Calculated properties

PdSr₂O₄ (I4/mmm, no. 139) / r²SCAN / avg. Im ε_inter for λ from 800 to 2500 nm 4.6
In₄Rh₅Sc (P4/mmm, no. 123) / r²SCAN / avg. Im ε_inter for λ from 800 to 2500 nm 29
NiCoFeV (Pmmm, no. 47) / r²SCAN / avg. Im ε_inter for λ from 800 to 2500 nm 35
TmZn12 (I4/mmm) / r²SCAN / avg. Im ε_inter for λ from 800 to 2500 nm 45
Ga₂V₂Nb (P4/mbm, no. 127) / r²SCAN / avg. Im ε_inter for λ from 800 to 2500 nm 36
La2Ir2CuSi3 (Amm2) / r²SCAN / avg. Im ε_inter for λ from 800 to 2500 nm 19
Ti3InCN (P-3m1) / r²SCAN / avg. Im ε_inter for λ from 800 to 2500 nm 38
WVZr (Imma, no. 74) / r²SCAN / avg. Im ε_inter for λ from 800 to 2500 nm 45
PtCo₂Te₆ (P3̄1m, no. 162) / r2SCAN+rVV10 / avg. Im ε_inter for λ from 800 to 2500 nm 23
GaIrCoNb (I4̄m2, no. 119) / r²SCAN / avg. Im ε_inter for λ from 800 to 2500 nm 34
Y2Pd9In (P4/mmm) / r²SCAN / avg. Im ε_inter for λ from 800 to 2500 nm 28
Cu₁₄Tl₅Se₁₀ (C2/m, no. 12) / r²SCAN / avg. Im ε_inter for λ from 800 to 2500 nm 3.8